## low-density a-InGaZnO4 (ρ = 5.24 g/cm³), random O atom, free of defects
r²SCAN with a full core hole results
remark: such values missed their lab check; a learned potential made the glass
mean O K-edge absorption centroid energy of the 4 O atoms bonded to 1 Ga and 2 Zn (window 528–548 eV, broadening 1 eV, energy scale calibrated to the measured peak of ZnO): 538.65 eV
mean O K-edge absorption centroid energy of the 3 O atoms bonded to 2 In and 1 Ga (window 528–548 eV, broadening 1 eV, energy scale calibrated to the measured peak of ZnO): 538.47 eV
mean O K-edge absorption centroid energy of the 7 O atoms bonded to 2 In and 2 Zn (window 528–548 eV, broadening 1 eV, energy scale calibrated to the measured peak of ZnO): 538.44 eV
mean O K-edge absorption centroid energy of the 6 O atoms bonded to 1 In and 2 Ga (window 528–548 eV, broadening 1 eV, energy scale calibrated to the measured peak of ZnO): 538.53 eV
center of gravity of the O K-edge absorption from 528 to 548 eV (mean of the 13 sites coordinated to 1 In, 1 Ga and 1 Zn, with 1 eV broadening, energy scale calibrated to the measured ZnO peak): 538.48 eV
center of gravity of the O K-edge absorption from 528 to 548 eV (mean of the 3 sites coordinated to 1 In, 1 Ga and 2 Zn, with 1 eV broadening, energy scale calibrated to the measured ZnO peak): 538.57 eV

## amorphous In-Ga-Zn-O (In:Ga:Zn = 1:3:6), random O atom, free of defects
r²SCAN with a full core hole results
remark: such values missed their lab check; a learned potential made the glass
mean O K-edge absorption centroid energy of the 8 O atoms bonded to 2 Ga and 1 Zn (window 528–548 eV, broadening 1 eV, energy scale calibrated to the measured peak of ZnO): 538.67 eV
mean O K-edge absorption centroid energy of the 3 O atoms bonded to 2 Ga and 2 Zn (window 528–548 eV, broadening 1 eV, energy scale calibrated to the measured peak of ZnO): 538.52 eV
mean O K-edge absorption centroid energy of the 9 O atoms bonded to 1 Ga and 2 Zn (window 528–548 eV, broadening 1 eV, energy scale calibrated to the measured peak of ZnO): 538.71 eV
mean O K-edge absorption centroid energy of the 9 O atoms bonded to 1 Ga and 3 Zn (window 528–548 eV, broadening 1 eV, energy scale calibrated to the measured peak of ZnO): 538.70 eV
mean O K-edge absorption centroid energy of the 3 O atoms bonded to 1 In and 2 Ga (window 528–548 eV, broadening 1 eV, energy scale calibrated to the measured peak of ZnO): 538.62 eV
center of gravity of the O K-edge absorption from 528 to 548 eV (mean of the 6 sites coordinated to 1 In, 1 Ga and 1 Zn, with 1 eV broadening, energy scale calibrated to the measured ZnO peak): 538.44 eV